Simulation summary

r2SCAN meta-GGA gives a neutral Ir antisite on the Al site (Ir_Al) in VIrCoAl in #216 (32-atom cell) an average DOS within approximately ±0.4 eV of the Fermi level of 0.483 states/eV per atom, a net spin magnetisation per cell of 17.98 Bohr magnetons and a max. atomic spin moment m_s of 1.707 Bohr magnetons.
DFT (PBEsol) gives the Fe2HfSi2 (010) surface in #57 (6.9 Å film) (remark: doubtful) a net magnetic moment μ of 0.20 Bohr magnetons per atom.
vdW-DF-C09 predicts that the ZnVO3 (001) surface in #2 (5.0 Å film) has a net magnetic moment μ of 0.20 Bohr magnetons per atom.
DFT (PBEsol) gives the (001) surface of CoSn4 in I41/acd (11.5 Å film) a work function φ of 4.20 eV.